Calculated properties

Crystal; Space group; Functional; Remark; Energy relative to the I41/amd phase [meV/atom]
CeSn; Pm-3m, cubic; MACE-MPA-0 (machine-learned potential); -; 55.49
α-quartz SiO2; P3221; DFT (r2SCAN); -; -36.24
HfZrO4; P21/c; revTPSS; doubtful: it includes the strain energy of another functional's geometry; 10.90